According to G0W0@r²SCAN (with r²SCAN's spin-orbit coupling added), CsTlBr4 (cesium tetrabromothallate(III)) (P21/c) has a calculated minimum direct band gap (G0W0+SOC) of 3.77 eV and a calculated energy of the minimum direct gap above Eg in G₀W₀ with SO coupling of 0.00 eV. According to G0W0@r²SCAN (with r²SCAN's spin-orbit coupling added), BaCH4 (Pnma) has a calculated minimum direct band gap (G0W0+SOC) of 4.70 eV and a calculated energy of the minimum direct gap above Eg in G₀W₀ with SO coupling of 0.00 eV. At the G0W0@r²SCAN (with r²SCAN's spin-orbit coupling added) level, ZnAl6As4Se4 (P-421m) shows a calculated minimum direct band gap (G0W0+SOC) of 2.78 eV and a calculated energy of the minimum direct gap above Eg in G₀W₀ with SO coupling of 0.00 eV. At the G0W0@r²SCAN (with r²SCAN's spin-orbit coupling added) level, CdS2 (P-421m) shows a calculated minimum direct band gap (G0W0+SOC) of 3.00 eV and a calculated energy of the minimum direct gap above Eg in G₀W₀ with SO coupling of 0.22 eV.